Simulation summary

Calculations on the aqueous cleavage of the Ge-Ge bond of GeH3-GeH3 (a cluster model of germanium) by OH⁻ (microsolvated by 3 additional H2O, c(etchant) = 1 mol/L, direct path without an adduct) with ωB97M-V/C-PCM//B3LYP-D4 (remark: this method missed its lab check) yield a Gibbs free energy of the reactant complex relative to the separated reactants at 25 °C of 42.7 kJ mol⁻¹, a first-step activation free energy measured from the separated reactants (Ge–O formation with Ge–Ge scission and H transfer, 25 °C) of 82.7 kJ mol⁻¹, a Gibbs free energy of the intermediate (bond cleaved, new group on the central atom) relative to the separated reactants at 25 °C of 71.5 kJ mol⁻¹, a relative Gibbs energy of TS2 (hydrogen transfer, 25 °C, separated reactants as zero) of 92.6 kJ mol⁻¹ and a Gibbs free energy of the product complex relative to the separated reactants at 25 °C of 36.7 kJ mol⁻¹.
With ωB97M-V//ωB97X-D3(BJ), we obtain for gaseous AlMe(OiPr)⁻ (anion of: isopropoxo(methyl)aluminium) a lowest-energy spin multiplicity of 1.
Calculations on an O atom (bonded to 2 In and 2 Zn at 1.99 to 2.19 Å) in amorphous InGaZnO4 of low density (4.75 g/cm³) (defect-free, quenched sample 6) with LAK on r²SCAN geometries (remark: such values missed their lab check; a learned potential made the glass) yield an electric quadrupole coupling constant C_Q of the O-17 nucleus of -1.86 MHz.
Calculations on the point defect F_O in monoclinic HfO₂ (charge 0, spin 1/2, on the O site with 3 Hf at a mean 2.08 Å, about C1 symmetry, nucleus: Hf with 7 O at 2.04 to 2.25 Å, 3.53 Å from the atom with the most spin) with HSE06 hybrid DFT yield a N↑ − N↓ in the atom's Voronoi cell of 0.011 electrons and a d contribution to the site's PAW-sphere spin magnetisation of 0.010 electrons.
With ωB97X-D3(BJ), we obtain for the protolytic ligand substitution of Rh(CH₂CHCH₂)₃(g) with (CH₃)₃CNH₂(g) that produces Rh((CH₃)₃CNH)(CH₂CHCH₂)₂(g) and releases CH₃CHCH₂(g) a ΔS_rxn at 298 K and 1 bar of 14.0 J/(mol K) and a vibrational zero-point term in ΔrH of -6.0 kJ mol⁻¹.
Calculations on amorphous TiO₂ with one added Zn atom (q = +2, average of the lowest-energy sites of the cells) with r2SCAN meta-GGA (remark: a learned potential made the glass) yield a q_Bader(Zn) of 1.40 e and a total spin magnetic moment of 0 μ_B.
With HSE06+rVV10 on r²SCAN+rVV10 geometries, we obtain for single Mo atom on Se-deficient freestanding monolayer GaSe, one Se atom removed from the top surface (remark: not checked against measurements; the top is a crossing of two electronic states; a trap on the path costs more to leave; from below, a trap on the path costs more to leave; leaving the opening costs more) an energy barrier for penetration through the sheet from above, measured from the landing site of 1.90 eV and an out-of-plane diffusion barrier across the sheet from the bottom side, from the landing site of 0.35 eV.
Calculations on the gas-phase reaction Zr(OMe)4(PMe3) → Zr(OMe)4 + PMe3 with PBE0-D3(BJ) yield a reactant Zr-P distance to the leaving group of 2.889 angstrom, a total Wiberg-Mayer bond index to the leaving ligand of 0.31, a relaxed force constant of the bond that breaks of 42 N/m, an atoms-in-molecules (AIM) charge on the leaving ligand in the reactant of 0.10 e and an electronic dissociation energy to unrelaxed fragments of 83 kJ mol⁻¹.